{"formula": "wurtzite aluminum nitride", "sg": "P6_3mc", "case": "Sb-for-N substitution (Sb_N), M_tot = 2 μ_B at q = +2, M_tot = 1 μ_B at q = +1", "xc": "hybrid DFT (HSE06)", "remark": "the spin is unsure; such barriers missed their lab check, and real ones can be far lower", "Marcus-theory energy barrier to hole capture, initial charge +1 [eV]": 0.21}
{"formula": "MgO", "sg": "Fm-3m", "case": "C on O's site, net spin 3 μB at charge +1 and 2 μB at charge 0", "xc": "DFT (r2SCAN)", "remark": "the carrier changes its orbital on the way; such barriers missed their lab check, and real ones can be far lower", "Marcus electron-capture barrier, q = +1 [eV]": 1.68, "classical barrier for hole capture at charge state 0 (configuration-coordinate diagram) [eV]": 0.14, "Marcus-theory energy barrier to hole capture, initial charge 0 [eV]": 0.11}
{"formula": "bixbyite yttria", "case": "Cu-for-Y substitution (Cu_Y), at the Y site with 6 O neighbors (average distance 2.28 Å), spin moment 1 μB in the +1 charge state and 2 μB in the 0 charge state, with the 0 charge state in a metastable structure", "xc": "DFT (r2SCAN)", "remark": "a lower electronic state was found; one vibration describes it poorly; from an extrapolated curve; such barriers missed their lab check, and real ones can be far lower", "Marcus electron-capture barrier, q = +1 [eV]": 2.16}
{"formula": "monoclinic hafnia", "case": "Lu-In pair (Lu_Hf–In_Hf), spin magnetic moments of 1 and 0 μB in charge states -1 and -2, respectively, metastable in charge state -2", "xc": "HISS", "remark": "one charge is never the lowest (negative U); the pair isn't bound at some charges; such barriers missed their lab check, and real ones can be far lower", "Marcus electron-capture barrier, q = -1 [eV]": 2.42}
{"formula": "wurtzite zinc(II) oxide", "case": "P-for-O substitution (P_O), M_tot = 1 μ_B at q = +4, M_tot = 0 μ_B at q = +3", "xc": "HISS", "remark": "it has rearranged away from the named sites; one charge is never the lowest (negative U); the same atoms are lower as another defect; an unsure charge correction; one vibration describes it poorly; such barriers missed their lab check, and real ones can be far lower", "Marcus electron-capture barrier, q = +4 [eV]": 0.15, "classical barrier for hole capture at charge state +3 (configuration-coordinate diagram) [eV]": 0.00, "Marcus-theory energy barrier to hole capture, initial charge +3 [eV]": 0.00}
{"formula": "HZO", "sg": "Pc", "case": "S-for-O substitution (S_O), O site, CN = 2 Hf + 2 Zr, ⟨d⟩ = 2.19 Å, M = 0 μB (q = +6) and 1 μB (q = +5)", "xc": "hybrid DFT (HSE06)", "remark": "it has rearranged away from the named sites; one charge is never the lowest (negative U); an unsure charge correction; the carrier changes its orbital on the way; a lower structure may be missing; such barriers missed their lab check, and real ones can be far lower", "Marcus electron-capture barrier, q = +6 [eV]": 0.04}
{"formula": "wurtzite gallium(III) nitride", "sg": "P6_3mc", "case": "vacancy-Be pair (V_Ga–Be_Ga), M_tot = 2 μ_B at q = 0, M_tot = 3 μ_B at q = -1", "xc": "HISS", "remark": "the same atoms are lower as another defect; may be a broken-symmetry spin state; the spin is unsure; the carrier changes its orbital on the way; such barriers missed their lab check, and real ones can be far lower", "Marcus-theory energy barrier to hole capture, initial charge -1 [eV]": 0.27}
{"formula": "bixbyite indium(III) oxide", "sg": "Ia-3", "case": "O-H pair (O_i–H_i), spin magnetic moments of 1 and 0 μB in charge states +2 and +1, respectively, metastable in charge state +2", "xc": "DFT (r2SCAN)", "remark": "the pair isn't bound at some charges; one charge would lose its carrier to a band; from an extrapolated curve; such barriers missed their lab check, and real ones can be far lower", "Marcus electron-capture barrier, q = +2 [eV]": 0.36}
{"formula": "3C-SiC", "sg": "F-43m", "case": "Co on Si's site, net spin 0 μB at charge +1 and 1 μB at charge 0", "xc": "HISS", "remark": "such barriers missed their lab check, and real ones can be far lower", "Marcus electron-capture barrier, q = +1 [eV]": 1.69, "classical barrier for hole capture at charge state 0 (configuration-coordinate diagram) [eV]": 0.44, "Marcus-theory energy barrier to hole capture, initial charge 0 [eV]": 0.36}
{"formula": "zinc-blende CdTe", "sg": "F-43m", "case": "Mo on Cd's site, net spin 3 μB at charge +1 and 4 μB at charge 0", "xc": "HISS", "remark": "such barriers missed their lab check, and real ones can be far lower", "Marcus electron-capture barrier, q = +1 [eV]": 0.34, "Marcus-theory energy barrier to hole capture, initial charge 0 [eV]": 0.19}
{"formula": "sphalerite zinc(II) selenide", "case": "Ag-for-Zn substitution (Ag_Zn), M_tot = 1 μ_B at q = 0, M_tot = 0 μ_B at q = -1", "xc": "hybrid DFT (HSE06)", "remark": "such barriers missed their lab check, and real ones can be far lower", "Marcus-theory energy barrier to hole capture, initial charge -1 [eV]": 0.08}
{"formula": "c-silicon", "case": "Sb-Sb pair (Sb_Si–Sb_Si), M_tot = 0 μ_B at q = +2, M_tot = 1 μ_B at q = +1", "xc": "HISS", "remark": "the pair isn't bound at some charges; depends on the cell's size; such barriers missed their lab check, and real ones can be far lower", "Marcus electron-capture barrier, q = +2 [eV]": 1.06}
{"formula": "α-Al2O3", "sg": "R-3c", "case": "Te on O's site, net spin 1 μB at charge -1 and 0 μB at charge -2", "xc": "hybrid DFT (HSE06)", "remark": "one charge is never the lowest (negative U); from an extrapolated curve; such barriers missed their lab check, and real ones can be far lower", "Marcus electron-capture barrier, q = -1 [eV]": 0.23}
{"formula": "α-quartz silicon dioxide", "sg": "P3_221", "case": "B interstitial defect (B_i), spin magnetic moments of 1 and 0 μB in charge states +2 and +1, respectively, metastable in charge state +2", "xc": "hybrid DFT (HSE06)", "remark": "one charge is never the lowest (negative U); such barriers missed their lab check, and real ones can be far lower", "Marcus electron-capture barrier, q = +2 [eV]": 2.45, "classical barrier for hole capture at charge state +1 (configuration-coordinate diagram) [eV]": 0.07, "Marcus-theory energy barrier to hole capture, initial charge +1 [eV]": 0.10}
{"formula": "baddeleyite (zirconium dioxide)", "case": "C interstitial defect (C_i), spin magnetic moments of 1 and 0 μB in charge states +3 and +2, respectively, metastable in charge state +3", "xc": "DFT (r2SCAN)", "remark": "one charge is never the lowest (negative U); the host also self-traps holes; from an extrapolated curve; such barriers missed their lab check, and real ones can be far lower", "Marcus-theory energy barrier to hole capture, initial charge +2 [eV]": 0.14}
{"formula": "anatase titania", "sg": "I4_1/amd", "case": "Al-for-Ti substitution (Al_Ti), M_tot = 1 μ_B at q = 0, M_tot = 0 μ_B at q = -1", "xc": "DFT (r2SCAN)", "remark": "the same atoms are lower as another defect; from an extrapolated curve; such barriers missed their lab check, and real ones can be far lower", "Marcus electron-capture barrier, q = 0 [eV]": 0.59}
{"formula": "ZB gallium(III) arsenide", "case": "Rh interstitial defect (Rh_i), M_tot = 2 μ_B at q = +1, M_tot = 1 μ_B at q = 0", "xc": "hybrid DFT (HSE06)", "remark": "other motions may carry the capture; such barriers missed their lab check, and real ones can be far lower", "Marcus electron-capture barrier, q = +1 [eV]": 0.20}
{"formula": "zinc-blende ZnTe", "case": "Ni-for-Zn substitution (Ni_Zn), M_tot = 2 μ_B at q = 0, M_tot = 1 μ_B at q = -1", "xc": "hybrid DFT (HSE06)", "remark": "such barriers missed their lab check, and real ones can be far lower", "Marcus electron-capture barrier, q = 0 [eV]": 1.80, "Marcus-theory energy barrier to hole capture, initial charge -1 [eV]": 1.11}
{"formula": "carbon", "sg": "Fd-3m", "case": "substitutional Ag (Ag_C), M_tot = 2 μ_B at q = -1, M_tot = 1 μ_B at q = -2", "xc": "DD-r2SCAN", "remark": "the spin is unsure; such barriers missed their lab check, and real ones can be far lower", "Marcus electron-capture barrier, q = -1 [eV]": 1.61}
{"formula": "zircon-type hafnium orthosilicate", "case": "Sb-for-Hf substitution (Sb_Hf), M_tot = 0 μ_B at q = +1, M_tot = 1 μ_B at q = 0", "xc": "HISS", "remark": "one charge is never the lowest (negative U); such barriers missed their lab check, and real ones can be far lower", "Marcus electron-capture barrier, q = +1 [eV]": 1.22, "classical barrier for hole capture at charge state 0 (configuration-coordinate diagram) [eV]": 1.49, "Marcus-theory energy barrier to hole capture, initial charge 0 [eV]": 1.07}
{"formula": "hexagonal lanthana", "case": "N-for-O substitution (N_O), spin magnetic moments of 0 and 1 μB in charge states +7 and +6, respectively, metastable in charge state +7", "xc": "hybrid DFT (HSE06)", "remark": "it has rearranged away from the named sites; a lower electronic state was found; one charge is never the lowest (negative U); an unsure charge correction; one charge would lose its carrier to a band; other motions may carry the capture; the carrier changes its orbital on the way; such barriers missed their lab check, and real ones can be far lower", "Marcus electron-capture barrier, q = +7 [eV]": 2.40}